Calculated properties

We ran r²SCAN on Ni10LaCa in #47 and found that its ħω_p is 3.80 eV, its r.m.s. Fermi speed is 3.25 ×10⁵ m/s, its resistivity–mean free path product (ρλ) is 13.0 ×10⁻¹⁶ Ω m², its plasma frequency along the direction where it is lowest is 3.53 eV, its ω_p,max is 4.14 eV and its resistivity × MFP along the best axis is 10.5 ×10⁻¹⁶ Ω m².
When C2H2BNF4 in #4 is calculated with r²SCAN+rVV10 shifted to the HSE06 gap, the RI at 589 nm (12° from the c axis) is 1.40, the refractive index for 589 nm light polarised parallel to the b-axis is 1.51 and the 589 nm refractive index along an indicatrix axis inclined at 16° to a is 1.52.